Simulation summary

Calculations on an In dangling bond (backed by two As and one O) with Si in place of the In near the interface of HfO2 on In-terminated InAs(001) (0.2 Å inside InAs from interface 1, the cation-terminated top InAs (001) surface capped by HfO2) with DFT-HSE06 (remark: one site in one model; one charge is only metastable; a nearby site is lower; a lower state of another sort isn't counted; its depth differs with its charge; this method missed its lab check) yield a transition level above valence band of InAs (+2/+1) of -0.69 eV.